formula; symmetry; system; method; result
PdNb₂; C2/m; -; r2SCAN meta-GGA; "lattice constant a 4.293 Å; lattice parameter b 3.595 Å; c 6.867 Å; crystal density 9.639 g cm⁻³; mean nearest-neighbour distance 2.782 Å; average distance between Pd and its 12 nearest neighbours 2.867 Å"
Ga₂SeTe₂; Imm2; +1% biaxial strain in the (001) plane; r2SCAN meta-GGA; "lattice constant a 4.188 Å; lattice parameter b 12.34 Å; c 5.919 Å; crystal density 5.141 g cm⁻³; mean nearest-neighbour distance 2.478 Å; shortest Te–neighbor distance in the first coordination shell 2.655 Å"
Ag₂Y₃Ce; P4/mmm; -; GGA-PBEsol; "lattice constant a 3.540 Å; c 11.82 Å; crystal density 6.976 g cm⁻³; mean nearest-neighbour distance 3.141 Å; average distance between Ce and its 12 nearest neighbours 3.438 Å"
CsK2RbAu2P2; Pm; -1% biaxial strain in the (001) plane; HSE06 hybrid DFT; "lattice constant a 6.263 Å; lattice parameter b 6.429 Å; c 6.490 Å; crystal density 5.003 g cm⁻³; mean nearest-neighbour distance 2.914 Å; shortest Rb–neighbor distance in the first coordination shell 3.453 Å"